Calculated properties

DFT (r2SCAN) predicts that an As vacancy near the interface of Al2O3 on In0.5Ga0.5As(110) (5.0 Å into the In0.5Ga0.5As from interface 1, the upper (110) face of In0.5Ga0.5As against Al2O3, at a site bonded to 2 Ga + 2 In) (remark: one site in one model; shallow levels aren't counted; includes a wider rearrangement of the stack) has a stable charge across the gap of In0.5Ga0.5As of 1 e.